Computed values

DD-RSH-CAM gives Ti2Hf2CaSr2BaO12 (R3m) a calculated minimum direct band gap of 5.195 eV.
r2SCAN predicts that VCsAs2O7 (C2) (+4.5% biaxial strain in the (010) plane, other dimensions held) has a magnetic moment of 0.18 μB/atom.